First-principles data

Calculations on a neutral palladium-on-magnesium antisite (Pd_Mg) in B2 MgPd (Mg-rich limit, 32-atom supercell) with DFT-r2SCAN yield a ΔEf of 2.30 eV. Calculations on MnP-type PtGe (space group Pnma) with DFT (LDA) yield a mean density of states in a window of roughly ±0.4 eV centred on EF of 0.265 states/eV per atom. With DFT-PBE, we obtain for ordered Sc0.25Al0.75N (space group Pm-3m) a Hill shear modulus of 182.5 GPa, an isotropic Young's modulus in the Voigt–Reuss–Hill (VRH) scheme of 432.1 GPa, an E_mix (ref. ScN and AlN, both Fm-3m) of 158.4 meV/atom, a ν (Hill average) of 0.184, a longitudinal wave velocity of the polycrystalline aggregate of 10.82 km/s and a shear sound speed (polycrystalline) of 6.736 km/s. With PBE+D3(BJ), we obtain for TaWS4 (space group Pmma) a formation enthalpy of -1.05 eV/atom. Calculations on a sheet of Sb4S3Te3 with DFT-PBE yield an ionization potential (IP) of 5.29 eV. Calculations on manganese at the copper position (Mn_Cu) (next to 2 Al and 10 Cu) in Cu5Al3 (space group C2/m) (1 out of 15) with DFT-PBEsol yield an a of 11.01 Å, a b lattice parameter of 2.755 Å, a lattice constant c of 8.686 Å, an avg. dopant–NN distance (12 neighbors) of 2.624 Å and a relative change in volume per atom of 0.697 %. Calculations on a neutral scandium-on-yttrium antisite (Sc_Y) (site 3 of 4) in Y9Sc2InN12 (space group C2/m) (24-atom supercell) with r²SCAN+rVV10 yield a calculated maximum bandgap in the neighbourhood of the Fermi energy of 0.881 eV and a calculated ε(lowest unoccupied) − ε(highest occupied) of 0.881 eV. Calculations on a neutral bismuth-site vacancy (V_Bi) (site 4 of 6) in Bi3Te2Se (space group P3m1) (36-atom supercell) with PBE+D3(BJ) yield a calculated maximum bandgap in the neighbourhood of the Fermi energy of 0.288 eV and a calculated ε(lowest unoccupied) − ε(highest occupied) of 0.000 eV. With DFT-PBEsol, we obtain for a (101)-oriented surface of BaMn2P2 (space group I4/mmm) (thickness t = 3.6 Å) a surface energy of 1.37 J/m². With DFT-PBEsol, we obtain for a neutral aluminum-on-phosphorus antisite (Al_P) in AlPO4 (space group I-4) (30-atom supercell at -1% equibiaxial strain parallel to (001), pure elements as reservoirs) a ΔEf of 4.87 eV. Calculations on epsilon-Cu3Sn (space group Pmmn) with DFT-PBEsol yield a formation enthalpy of -0.03 eV/atom. Experiment gives it a formation enthalpy of -32.8 kJ/mol (orthorhombic Cu3Ti type). Calculations on ZrTaSi4 (space group Pm) with DFT-PBE yield an a of 3.639 Å, a b lattice parameter of 3.638 Å, a lattice constant c of 7.441 Å, a mass density of 6.685 g/cm^3, a ⟨dNN⟩ of 2.556 Å and an average distance from Ta to its 10 nearest neighbors of 2.729 Å. Calculations on a neutral phosphorus-site vacancy (V_P) (next to 3 Be and 1 Ge) in BeGeAsP (space group Pm) (32-atom supercell) with WC yield a mean density of states in a window of roughly ±0.4 eV centred on EF of 0.115 states/eV per atom. With DFT-r2SCAN, we obtain for Ga3AlIn2N6 (space group P31m) a formation enthalpy of -0.59 eV/atom. Calculations on a neutral silicon-site vacancy (V_Si) (next to 4 Si) in Si3C (space group R-3m) (Si-rich limit, 32-atom supercell) with MACE-MPA-0 (machine-learned potential) yield a ΔEf of -0.80 eV. Calculations on the (10-10) surface of InTe (space group P63/mmc) (7.5 Å film) with DFT-PBE yield a work function Φ of 4.62 eV.